Simulation summary

| Crystal | System | Method | Remark | Zirconium 3d5/2 core-electron binding energy shift (ΔCEBE) from the same level in the substrate [eV] |
|---|---|---|---|---|
| hydroxylated monoclinic ZrO2(-111), with 4.5 bridging OH per nm² | surface Zr atom (bonded to 6 O, and to O of the adsorbate; 1.5 Å below the adsorbate-free surface's top heavy atom; one of 2 alike) beside reacted 2,2,6,6-tetramethyl-3,5-heptanedione (enol) (split into C11H19O2 (on Zr) and H (on O)), coverage 0.56 per nm² | PBEsol ΔSCF on r2SCAN+rVV10 geometries | its lab check passed, but had no case like this; other products may be lower; less sure for a transition metal in a compound | 0.02 |